Calculated properties

Experiment gives MgMoO4 (C2/m) a formation enthalpy of -329.9 kcal/mol, or -2.384 eV/atom (298 K). Calculations on triclinic magnesium molybdate (P-1, triclinic) (without spin polarization) with r²SCAN yield a heat of formation of -2.50 eV/atom.